one additional C atom incorporated in an amorphous Ta₂N matrix, single cell, highest saddle of the easiest percolating path, local environment Ta(2.00), Ta(2.03), Ta(2.18), Ta(2.42) Å, no ZPE
functional: PBEsol on rescaled r2SCAN geometries
remark: not checked against measurements; a most stable site has a host atom moved to another place, and a lower one may have been missed; an unconverged hop may be higher; for H in metallic glasses such barriers are mostly above the measured ones; a learned potential made the glass
activation energy of the diffusion coefficient: 2.93 eV

one additional Ar atom incorporated in an amorphous Ti₃₅Al₁₅N₅₀ matrix, in one cell, at the highest saddle of the easiest endless path, with nearby atoms Ti 2.32, N 2.44, Al 2.51, N 2.52, N 2.57, Ti 2.59, Al 2.61 Å away, without zero-point energy
functional: RPBE on rescaled r2SCAN geometries
remark: not checked against measurements; a site's energy may be too low, if the glass itself settled; a cell of the glass isn't fully settled; the settled glass's own saddles weren't calculated, which makes the barrier unsure; a most stable site has a host atom moved to another place, and a lower one may have been missed; an unconverged hop may be higher; for H in metallic glasses such barriers are mostly above the measured ones; a learned potential made the glass
activation energy of the diffusion coefficient: 5.38 eV

one additional N atom incorporated in an amorphous W₆₄B₂₀N₁₆ matrix, zero-point energy omitted, average of the model structures
functional: RPBE on rescaled r2SCAN geometries
remark: not checked against measurements; a site's energy may be too low, if the glass itself settled; a most stable site has a host atom moved to another place, and a lower one may have been missed; a cell of the glass isn't fully settled; the settled glass's own saddles weren't calculated, which makes the barrier unsure; exchange with the host's own atoms wasn't searched, and may be easier; for H in metallic glasses such barriers are mostly above the measured ones; a learned potential made the glass
activation energy of the diffusion coefficient: 2.31 eV